Computed values

In3AlO6 in R3 by DFT-PBE => electron effective mass 0.20 m_e
Al5P2As3 in R3m by DFT-PBEsol => electron effective mass 0.32 m_e
defect chalcopyrite CdAl2S4, +2.4% (110) biaxial strain by DFT (r2SCAN) => electron effective mass 0.28 m_e
AgGaSeTe in Cc, +2.4% (001) biaxial strain by DFT-PBE (remark: doubtful: the gap is so narrow that the bands may be inverted) => electron effective mass 0.05 m_e
Sn4S7Se in P3m1, uniaxial strain ∥ [0001]: +4.5% by r²SCAN+D3(BJ) => electron effective mass 0.40 m_e
Sc3InAl2N6 in C2 by DFT (r2SCAN) => electron effective mass 0.49 m_e
CdZnCl2Br2 in Cm, +3% (100) biaxial strain by PBE+D3(BJ) => electron effective mass 0.31 m_e
CdSn2ZnO4 in Imm2, pressurized to 1.5 GPa by r²SCAN+rVV10 (remark: doubtful) => electron effective mass 0.82 m_e
In2O3 in P3121, +1% biaxial strain in the (11-20) plane, other dimensions held by DFT (r2SCAN) => electron effective mass 0.14 m_e [measured: unstrained In2O3 (cubic, Ia-3): electron mass 0.3 m_e]
Y2ScAlO6 in P4/mmm, on the lattice of Bi2ScAlO6 by DFT-PBE => electron effective mass 0.53 m_e
MgZn2O3 in Cm, +2% biaxial strain parallel to (001), zero out-of-plane strain by DFT-PBE => electron effective mass 0.21 m_e
HfSnS2Se2 in C2 by DFT-PBEsol => electron effective mass 0.60 m_e